compound & case & theory & remark & (+5/-1) charge transition level above the VBM of amorphous InGaZnO4 [eV] & thermodynamic transition level (+5/-1), energy below the conduction band minimum of amorphous InGaZnO4 [eV] & (+5/-1) charge transition level above the VBM of amorphous SiO2 [eV] & thermodynamic transition level (+5/-1), energy below the conduction band minimum of amorphous SiO2 [eV] \\
\hline
N-on-O substitutional defect near the amorphous SiO2/amorphous InGaZnO4 heterointerface & 0.8 Å from interface 1 in a-InGaZnO4, coordinated by 1 Ga, 1 In and 1 Si & DFT-HSE06 & one site in one model; the glass itself may hold the carrier; includes a wider rearrangement of the stack; not converged with the cell's size; an unsure charge correction; this method missed its lab check & 2.24 & 0.39 & 2.61 & 4.86 \\